Computed values

compound  symmetry  case  method  remark  result
wurtzite GaN  P63mc  Al on Ga's site next to Zn on Ga's site, charge 0, spin 1/2, about C1 symmetry, nucleus: N with 3 Ga at 1.91 to 1.95 Å and 1 Zn at 1.98 Å, 3.34 Å from the atom with the most spin  hybrid DFT (HSE06)  the sign means little, as η is near 1  e²Qq/h (¹⁴N) -0.63 MHz; asymmetry parameter η 0.98
reconstructed clean monoclinic HfO2(001) after replacing O with S at a density of 11.4 per nm²  -  recoil ejection of HfS from the surface, kick along the outward normal to the group HfS as a whole with ligands that it shared with its neighbours, which has 2 Hf-O, 4 Hf-S and 2 S-Hf bonds to the surface and whose Hf lies 1.36 Å below the highest atom, 1.06 nm² cell at 0 K  DFT (r2SCAN)  not checked against measurements  single-point removal energy of neutral HfS with no geometry optimization 15.55 eV
a-InGaZnO4 (cooling rate 3 K/ps)  -  Ga atom (bonded to 4 O; 2.75 Å from the defect) at an O vacancy with one H 2.2 Å away (charge -1; as H on metal; the missing O was bonded to 1 In, 1 Ga and 2 Zn; the metals nearest to the vacant site are Ga at 1.7 Å, Zn at 1.8 Å, Zn at 2.3 Å, In at 2.4 Å and Zn at 2.9 Å)  LAK on r2SCAN geometries  such values missed their lab check; a learned potential made the glass; metals trap two of the electrons, and in HSE06 such forms are almost never as stable as charge +1  ⁷¹Ga C_Q -8.4 MHz
dissociation SiH2Cl2* → SiHCl2* + H* on the mixed Ru/Si-terminated RuSi(110) surface (CsCl structure) precovered with 3.1 PF3 per nm²  -  0.97 nm² cell  RPBE//rev-vdW-DF2  -  Ea,rev (from separately adsorbed products) 0.32 eV; transition-state level on the energy profile, with the gas-phase reactant as zero 0.31 eV; transition-state energy relative to that on the clean surface, both referenced to the gas phase 0.76 eV
zinc- and zirconium-codoped wurtzite AlN, with 16.7% and 16.7% of cation sites occupied, respectively  -  (0001) film at +1% biaxial strain, one quasi-random Al32Zn8Zr8N48 cell, uniform polarization reversal through the layered hexagonal structure  DFT (PBEsol)  the same calculation in r2SCAN+rVV10 missed its lab check; real films switch at far lower fields  intrinsic coercive field for forward switching, from the steepest slope of the energy path 20.6 MV/cm; theoretical intrinsic coercivity from the steepest slope of the polarization-reversal path, backward 20.4 MV/cm
(2×1) Si0.5Ge0.5(100) with one hydrogen atom chemisorbed on each atom of the surface dimers  -  etch step (*Ge)(*Si)(*SiH)GeH + HF(g) → (*Ge)(*Si)GeHF + *SiH2 (HF breaking the Ge-Si dimer bond), at the Ge that starts bonded to H at 1.54, Si at 2.40, Si at 2.46 and Ge at 2.44 Å, whose 2.46 Å bond breaks, 1.22 nm² cell  transition-state theory on rev-vdW-DF2//r2SCAN+rVV10  r2SCAN+rVV10 missed its lab check on barriers; one random arrangement of the alloy  log10 of the elementary-step rate per free surface site in s⁻¹ from the gas at p = 1 Torr and T = 25 °C -16.3; log10 of the elementary-step rate per free surface site in s⁻¹ from the gas at p = 1 Torr and T = 250 °C -7.8; log10 of the elementary-step rate per free surface site in s⁻¹ from the gas at p = 1 Torr and T = 600 °C -3.1; log₁₀ of the surface reaction rate constant k (s⁻¹) from the adsorbed state at 25 °C -10.1; log₁₀ of the surface reaction rate constant k (s⁻¹) from the adsorbed state at 250 °C -0.5
reaction Ru(cod)(CO)3* → Ru(cyclo[CCH2CH2CHCHCH2CH2CH])(CO)3* + H* on Ru(0001) precovered with 10.1 H per nm²  -  1.59 nm² cell, cod: 1,5-cyclooctadiene  harmonic transition-state theory on optB88-vdW//rev-vdW-DF2  the same calculation in rev-vdW-DF2 missed its lab check on clean surfaces' barriers; the barrier may be far too high, as the path may not begin at the reactant's lowest pose; the search may have missed a lower arrangement of the layer; only an estimate, as no saddle converged; may be too fast, as any rise to the separated fragments isn't counted  log10(reaction probability per collision from the gas) at 300 °C, site blocking by the layer ignored 0.0
surface-bound Al(CH2CHCH2)(C2H5) on aluminum-terminated NiAl(100)  -  -  rev-vdW-DF2  some starts fell apart, so it may be short-lived  nearest-neighbour distance from adsorbate Al to surface Al 2.72 angstrom; shortest interfacial C–Al bond, adsorbate C to surface Al 2.03 angstrom; longest aluminum-carbon bond length in the adsorbate 2.44 angstrom; r_max(C–C), adsorbate-internal bonds 1.55 angstrom
amorphous Ga-Zn-O with Ga:Zn = 1:1  -  O atom (bonded to 1 Ga and 3 Zn at 1.85 to 2.08 Å), defect-free, quenched sample 8  DFT (r2SCAN)  such values missed their lab check; a learned potential made the glass  ¹⁷O quadrupolar coupling constant C_Q -3.24 MHz; electric field gradient asymmetry parameter 0.42
zinc-doped germanium (Fd-3m) with a substitutional dopant concentration of 6.8×10²⁰ cm⁻³ (1.56 at.%)  -  periodic array of neutral dopants, at the undoped r2SCAN lattice, no spin-orbit coupling, conduction band edge taken at L  LAK on r2SCAN geometries  the same calculation in HSE06 missed its lab check  m*h,opt 0.334 m_0; unscreened Drude plasma energy 2.38 eV
Cu  Fm-3m  Zr-F pair (Zr on Cu's site and F on Cu's site), 108-site supercell  DFT (r2SCAN)  this method missed its lab check on indium's pairs in Cu and Ag; the interaction reaches far, so further shells and periodic images may matter  binding energy of the lowest-energy configuration found (positive = attractive) 0.987 eV
intermediate of the gas-phase reaction Ru(C2H5)Cp(CO)2 + SiH3OH → Ru(OSiH3)Cp(CO)2 + C2H6  -  singlet, in which the incoming O or N is bound to a CO's carbon; second reactant: a molecular model of a lone silanol, in its smallest model; surface modeled: silica  ωB97X-D3(BJ)  -  distance between the H and C atoms that become bonded in the reaction 1.15 angstrom; MBO of the H–C bond that forms in the reaction 0.78
Al3Ni2  P-3m1, #164  one Ar atom captured by the Ni monovacancy  RPBE on rescaled r2SCAN geometries  not checked against measurements  base-10 logarithm of the number of vacancies per host atom needed to bind half of the argon atoms at 100 °C -19.8; base-10 logarithm of the number of vacancies per host atom needed to bind half of the argon atoms at 400 °C -11.4; base-10 logarithm of the number of vacancies per host atom needed to bind half of the argon atoms at 800 °C -7.5
Al(CH3)3 adsorbed on the Mo(110) surface precovered with 5.3 × 10^14 I atoms/cm²  -  1.12 nm² cell  r2SCAN+rVV10//rev-vdW-DF2  the same calculation in rev-vdW-DF2 missed its lab check on clean surfaces  Ead (negative = bound) -0.54 eV
a shorted capacitor of polar (Pca21) Hf0.5Zr0.5O2 (111) between Ir(111) electrodes  -  6 cation planes thick, ordered alloy, fcc Ir strained to fit the film, abrupt single-domain model, polarization counted from cubic fluorite, with 1/2 O removed and 1/2 F added for each outermost cation at its top interface  TASK on r2SCAN+rVV10 geometries  not checked against measurements; such voltages were far off in lab checks, mostly with the wrong sign  built-in potential Vbi (n-type Schottky barrier at the top electrode minus that at the bottom, at D = 0) -0.24 V
[Ge(C2H4O2)(OH)3]⁻ anion in water  -  trigonal bipyramidal, singlet, ligand bound by 2 alcohol O; ligand, in any protonation state: ethylene glycol  ωB97M-V/SMD//B3LYP-D4 with 12 explicit outer waters  -  total IAO charge of the explicit outer hydration shell -0.42 e
shorted FeCAP made of (001)-oriented Pca21 Hf0.5Zr0.5O2 and Mo(110) electrodes  -  8 cation planes thick, ordered alloy, bcc Mo strained to fit the film, abrupt single-domain model, polarization counted from cubic fluorite, with La in place of all the outermost cations and 1/2 O removed for each outermost cation at its top interface, polarized toward the top interface  LDA on r2SCAN+rVV10 geometries  not checked against measurements  out-of-plane electric field in the film (negative when opposite to the polarization) -0.2 MV/cm
C on O's site with added H near the interface of amorphous Al2O3 on β-Ga2O3(-201)  -  0.8 Å into the β-Ga2O3 from interface 1  HISS  one site in one model; not checked against measurements  hydrogen binding energy (positive when bound, relative to the free atom) for a charge-conserving reaction at q = 0 2.27 eV; hydrogen binding energy (positive when bound, relative to the free atom) for a charge-conserving reaction at q = -1 3.66 eV; binding energy (positive if bound) relative to a free H atom (Fermi level at the CBM of β-Ga2O3) 3.66 eV
bilayer of BiTeCl (Cl-Bi-Te from the bottom) on BiTeCl (Te-Bi-Cl from the bottom) in AbC AbC stacking  -  sites lettered from the bottom, anions in capitals  rev-vdW-DF2  not checked against measurements; sensitive to the choice of valence shells  perpendicular distance between facing atomic planes of neighbouring layers 2.678 angstrom
Pt  Fm-3m  solute Co on the (111) surface, unreconstructed, with the B step (close-packed, with a triangular microfacet), on the vicinal (332) surface with terraces 12.8 Å wide, one Co per 8.3 Å of step, with Co as an adatom on the terrace, in an fcc hollow  RPBE on rescaled PBEsol geometries  -  atomic magnetic moment of cobalt 2.2 μB
gaseous Mo(allyl)3  -  name: tris(allyl)molybdenum  G0W0@ωB97X-D3(BJ)//ωB97X-D3(BJ)  not checked against measurements  ionisation energy of occupied level 25, counted from the highest, degenerate levels grouped 25.2 eV
the reaction H2O* → OH* + H* on Ir(100)  -  -  RPBE//rev-vdW-DF2  -  activation energy from the adsorbed reactant 0.77 eV; transition-state level on the energy profile, with the gas-phase reactant as zero 0.63 eV
α-cristobalite SiO2(101) with 4.9 single silanols per nm²  -  band of the Mo-Cl stretch of Cl bonded to Mo (mixed with the skeletal bend at Mo bonded to three Cl and two O; one mode per cell) at the reacting site before the step O-MoOCl3* + H2S → O-MoOCl2(SH)* + HCl (earlier: MoOCl4 binds at O-H and loses Cl as HCl), 1.6 nm² cell  r2SCAN+rVV10  not checked against measurements; less sure, as it couples to atoms that were held  absolute IR intensity A per cell (E-field perpendicular to the surface) 0.7 km/mol
bixbyite In2O3  -  Mg_In–Si_In center, charge 0, C1 symmetry, atom: the defect's Si, with 4 O as neighbours  DFT (r2SCAN)  the structure may be metastable in r2SCAN; further local modes may be missing  highest local vibrational mode (LVM) frequency with only this atom allowed to move 607 cm⁻¹; Einstein wavenumber along the intermediate principal axis (all other atoms fixed) 543 cm⁻¹; Einstein wavenumber along the softest principal axis (all other atoms fixed) 522 cm⁻¹